Simulation summary

orthorhombic LaIr2SnGe (space group Cmme); vdW-DF-cx; average DOS within approximately ±0.4 eV of the Fermi level: 0.586 states/eV per atom
Mg4Sc5Au (space group P4/mmm); hybrid DFT (HSE06); average DOS within approximately ±0.4 eV of the Fermi level: 0.670 states/eV per atom
PtPd3 (space group P-6m2), (11-20) surface, 6.8 Å film; r2SCAN+D3(BJ)+SOC (remark: doubtful: it includes the strain energy of another functional's geometry); surface energy: 2.31 J/m2
LiNbO3-type ZnSnO3 (space group R3c), Mg substituting for Zn, on 1 of 8 sublattice sites; DFT (r2SCAN); a-axis lattice constant: 5.266 angstrom; unit cell dimension c: 14.03 angstrom; avg. dopant–NN distance (3 neighbors): 2.025 angstrom; per-atom volume change ΔV/V_0: -0.120 %
orthorhombic TaIr (space group Pmma); DFT (PBEsol); average DOS within approximately ±0.4 eV of the Fermi level: 0.754 states/eV per atom
orthorhombic Ta2Ni2GeSi (space group Pmc21); MS-B86bl (remark: doubtful: it includes the strain energy of another functional's geometry); ΔH_f: -0.58 eV per atom
monoclinic Sc8As3Se4 (space group C2/m), S substituting for Se (site 1 of 3), 12.5% S substitution; r2SCAN+D3(BJ)-ATM; average DOS within approximately ±0.4 eV of the Fermi level: 0.454 states/eV per atom
orthorhombic CaPb2 (space group Pnma); DFT (PBEsol); volume per atom: 29.8 Å3/atom
In2GeSiO7 (space group Cm), neutral Si-on-Ge antisite, 44-atom cell, from the pure elements; PET-OMat-S (machine-learned potential); formation enthalpy: -3.42 eV
tetragonal SrAgAl3Ga3 (space group P4mm); PET-OMAD-S (machine-learned potential); isotropic shear modulus μ (Hill approximation): 19.55 GPa; Hill-averaged Young's modulus: 52.99 GPa; highest Γ-point phonon frequency of the simulation cell: 316.8 cm^-1; energy relative to the composition-weighted average of SrAgAl6 and SrAgGa6 in their P4/mmm forms: -22.97 meV atom⁻¹; Voigt-Reuss-Hill Poisson ratio ν_VRH: 0.355; longitudinal sound velocity v_l (polycrystalline): 4.153 km s⁻¹
tetragonal Cu2STe (space group P4mm), Br substituting for S, 12.5% Br substitution; rev-vdW-DF2; average DOS within approximately ±0.4 eV of the Fermi level: 0.581 states/eV per atom
orthorhombic PtNi6AgAl8 (space group Cmmm), neutral Ni-site vacancy (site 3 of 3), 32-atom simulation cell; DFT (r2SCAN); mean outward NN displacement Δr around the defect: -0.065 angstrom; maximum host-atom displacement: 0.272 angstrom
TaCo7 (space group Fm-3m), Mo substituting for Ta, 1 in 4; DFT (PBEsol) (remark: doubtful); total magnetic moment per cell: 33.06 μB
tetragonal CaRhGeSi2(1 0 0) (space group I4mm), d_slab = 8.3 Å; SCAN+rVV10 (remark: doubtful); average DOS within approximately ±0.2 eV of the Fermi level: 0.480 states/eV per atom
orthorhombic Nb6Mo5Rh (space group Immm); PET-OMat-S (machine-learned potential) (remark: without LO-TO splitting); top zone-centre optical mode: 244 cm^-1
tetragonal MgC2(1 0 0) (space group P42/mnm), d_slab = 11.8 Å; DFT (LDA) (remark: doubtful: it includes the strain energy of another functional's geometry); surface energy: 1.37 J/m2
Sc5NiAg4, (110) film, about 9 Å thick (on the ordered crystal's own axes), with Au for the outermost Ag; hybrid DFT (HSE06); calculated energy band gap: 0.00 eV
U2Co2In (space group P4/mbm), Y substituting for U, 1 in 12; DFT (r2SCAN); a-axis lattice constant: 7.350 angstrom; unit cell dimension c: 3.306 angstrom; avg. dopant–NN distance (6 neighbors): 2.937 angstrom; per-atom volume change ΔV/V_0: 0.703 %
orthorhombic Sc2LiAgSe4 (space group Ima2); vdW-DF (remark: doubtful: it includes the strain energy of another functional's geometry); energy relative to the composition-weighted average of ScAgSe2 and ScLiSe2 in their P-421m forms: -0.604 meV atom⁻¹
Y2ScRh3 (space group P4/mmm); DFT (r2SCAN); a-axis lattice constant: 3.323 angstrom; unit cell dimension c: 10.22 angstrom
monoclinic MgCdS2(0 1 0) (space group Cm), d_slab = 10.2 Å; hybrid DFT (HSE06); surface energy: 0.51 J/m2
monoclinic Mg2CdTe3(0 1 0) (space group Cc), d_slab = 6.8 Å; DFT (PBEsol); calculated energy band gap: 1.99 eV
ScAgZrSe4 (space group Imma), Lu substituting for Sc, 1 in 4; DD-RSH-CAM; calculated widest DOS gap near the Fermi level E_F: 1.200 eV; calculated E_gap (HOMO-LUMO): 1.200 eV
tetragonal KFeFCl2 (space group P4/mmm), O substituting for F, on 1 of 6 sublattice sites; DFT (PBEsol); substitutional energy: 0.71 eV
Ti2Ru (space group I4/mmm), (100) surface, 6.1 Å film; vdW-DF-cx; average DOS within approximately ±0.2 eV of the Fermi level: 1.287 states/eV per atom
tetragonal Fe3Si (space group P4/mmm); optPBE-vdW; average DOS within approximately ±0.4 eV of the Fermi level: 0.831 states/eV per atom; spin polarisation near the Fermi level: 20.93 %; largest local magnetic moment (spin contribution): 2.285 μB [experimental value: Fe3Si (DO3, Fm-3m): ordered moment = 2.2 μB (for Fe, B site)]
monoclinic La3NOS2 (space group C2/m), Br substituting for S (6-fold site), on 1 of 8 sublattice sites; SevenNet-l3i5 (machine-learned potential); substitutional energy: 0.22 eV
orthorhombic Ti4AgCu3Al4 (space group Amm2); DFT (r2SCAN); average DOS within approximately ±0.4 eV of the Fermi level: 0.512 states/eV per atom; spin polarisation near the Fermi level: -0.67 %; largest local magnetic moment (spin contribution): 1.214 μB
monoclinic Nb3WS8 (space group Cm), Ta substituting for Nb (site 2 of 3), on 1 of 9 sublattice sites; hybrid DFT (HSE06); average DOS within approximately ±0.4 eV of the Fermi level: 0.471 states/eV per atom
monoclinic PbCdI4 (space group C2/m); SCAN+rVV10; calculated E_g^dir: 2.809 eV
triclinic AuCuSn3(1 1 0) (space group P-1), d_slab = 7.6 Å; vdW-DF-cx; vacuum work function: 4.24 eV
tetragonal Y2Au2Sn(1 0 1) (space group P42/mnm), d_slab = 10.7 Å; hybrid DFT (HSE06); average DOS within approximately ±0.2 eV of the Fermi level: 0.456 states/eV per atom